DFT results

compound & symmetry & method & bulk modulus [GPa] \\
\hline
In$_3$SeF$_7$ & #156 & DFT (LDA) & 21 \\
BaMgAgGe2 & I-4m2 & DFT-PBEsol & 57 \\
Zr3Nb2MoN6 & P-6m2 & PET-OMAD-S (machine-learned potential) & 266 \\
potassium strontium chromium oxide (K$_2$SrCr$_2$O$_8$) & #166 & DFT-PBEsol & 43 \\
Ta-Ti-Mo compound TaTi$_3$Mo$_2$ & #123 & EAM (force field) & 162 \\
barium magnesium silver silicide (BaMg$_2$AgSi) & #107 & DFT-PBEsol & 48 \\
Ti-Nb-Co-Ag compound TiNb$_5$Co$_8$Ag$_2$ & #10 & PET-OMat-S (machine-learned potential) & 174 \\
Pb3S2Se & P21/m & MACE-MPA-0 (machine-learned potential) & 47 \\